{"formula": "H-terminated Ge(110) (one H per surface Ge atom)", "case": "etch step (*Ge)(*GeH)2GeH + HCl(g) → (*GeH)2GeHCl + *GeH (HCl breaking the Ge-Ge back bond), lateral cell size: 1.36 nm²", "xc": "r2SCAN+rVV10", "remark": "so low a frequency is only rough", "lower limit on the imaginary-mode frequency ν_i at the saddle point [1/cm]": 199}